{"formula": "zinc-blende AlP", "sg": "#216", "case": "Fe(Al) defect", "xc": "r2SCAN", "distance from the Fe atom to its nearest neighbour, P (charge 0) [Å]": 2.35, "displacement of the Fe atom from the lattice site (charge 0) [Å]": 0.02, "distance from the Fe atom to its nearest neighbour, P (charge -1) [Å]": 2.35, "displacement of the Fe atom from the lattice site (charge -1) [Å]": 0.02}